Computed values

formula	symmetry	method	result
K2Sc2SnSe6 (potassium scandium tin selenide)	C2/m	r2SCAN+rVV10	quadrupole coupling size (Sc) 1.01 MHz; highest NQR line (Sc) 0.208 MHz; field gradient Vzz (Sn) -3.37 ×10²¹ V/m²; field gradient's asymmetry (Sn) 0.45
K2CdZn2Te4 (potassium cadmium zinc telluride)	C2/m	r2SCAN+rVV10	electron density of states mass 2.1 m_e; effective density of conduction states at 300 K 7.9e+19 per cm³; distance to the next conduction band 0.87 eV; hole mass 0.64 m_e; hole density of states mass 1.9 m_e; effective density of valence states at 300 K 6.5e+19 per cm³
KNa2SbBr6	R3	r2SCAN shifted to the HSE06 gap + spin-orbit coupling	refractive index at long wavelengths 1.95; electronic permittivity 3.80; refractive index at 589 nm 2.05; birefringence at long wavelengths 0.006; birefringence at 589 nm 0.010; Abbe number 12
CaRhGe (calcium rhodium germanide)	P4/nmm	r2SCAN	volume 20.2 Å³ per atom
Sc-Ag-In-Sn compound ScAgInSn	Pmmm	r2SCAN	absorption of a small sphere in water (400 to 700 nm) 15 μm²/μm³; absorption of a small sphere in water (700 to 1350 nm) 4.4 μm²/μm³
FrHTe	Amm2	r2SCAN+rVV10 shifted to the HSE06 gap	calculated onset above band gap 1.76 eV; onset of direct absorption at 10 per μm 3.12 eV; direct absorption at 589 nm 0.51 per μm; efficiency of an ideal solar cell 0.5 μm thick by direct absorption 6.6 %
Li-Ba compound Li4Ba	P63/mmc	r2SCAN	reflectance (450 nm) 78 %; reflectance (550 nm) 81 %; reflectance (633 nm) 81 %; reflectance (650 nm) 81 %
Cr-Fe-Al compound Cr2Fe3Al3	Immm	r2SCAN	field gradient Vzz (Cr) 1.07 ×10²¹ V/m²; field gradient's asymmetry (Cr) 0.51; quadrupole coupling size (Cr) 3.89 MHz; highest NQR line (Cr) 2.03 MHz
Sr2Ni3	P-3m1	r2SCAN+rVV10	log moment slope with log volume 1.43; hydrostatic bulk modulus 37.8 GPa
V-Ni-Pt compound VNiPt	Pmmm	r2SCAN	permittivity at 633 nm (ε1) 6.9; permittivity at 633 nm (ε2) 44
Rb5IrO6	C2/m	r2SCAN	mean spins with what they induce (Ir) 1.97 μB
NiSnSbO6	C2/c	r2SCAN+U	distance to the next valence band of its spin 0.00 eV
Zr-Co-Rh compound ZrCo4Rh	F-43m	r2SCAN	absorption of a small sphere in water (400 to 700 nm) 12 μm²/μm³; absorption of a small sphere in water (700 to 1350 nm) 3.5 μm²/μm³
BaNiAgP (barium nickel silver phosphide)	P4/nmm	r2SCAN	colour CIELAB (L*) 73; colour CIELAB (a*) -4; colour CIELAB (b*) 3; colour CIELAB (C*) 5
filled β-cristobalite-type CsTaN2	Fd-3m	r2SCAN	energy above hull 0.0 meV/atom; cohesive energy 5.68 eV/atom; density 6.47 g/cm³; formation energy with spin-orbit coupling -1.120 eV/atom
Ba5P4	Cmce	GW (G0W0 from r2SCAN)	calculated band gap 1.67 eV